Formula, Space group, Case, Method, Result
CaTl2Pb, No. 139, "wavelength: 532, thickness: 10", DFT-PBEsol, CIE b* 3; chroma C* 3; solar absorptivity of a planar surface 24 %; visible light transmittance of a film 10 nm thick 21 %; hyperbolic window width ΔE 0.00 eV; reflectance difference between polarizations at 532 nm 2 points
half-Heusler MgNiSb, No. 216, "wavelength: 555, thickness: 10", DFT-PBEsol, CIE b* -28; chroma C* 31; solar absorptivity of a planar surface 45 %; visible light transmittance of a film 10 nm thick 63 %; hyperbolic window width ΔE 0.00 eV; reflectance difference between polarizations at 555 nm 0 points
Th3GeC2, No. 194, "wavelength: 633, thickness: 10", DFT-PBEsol, CIE b* 6; chroma C* 7; solar absorptivity of a planar surface 45 %; visible light transmittance of a film 10 nm thick 32 %; hyperbolic window width ΔE 0.00 eV; reflectance difference between polarizations at 633 nm 4 points
YGeS, No. 129, "wavelength: 633, thickness: 10", DFT-r2SCAN, CIE b* 21; chroma C* 21; solar absorptivity of a planar surface 46 %; visible light transmittance of a film 10 nm thick 67 %; hyperbolic window width ΔE 0.85 eV; reflectance difference between polarizations at 633 nm 43 points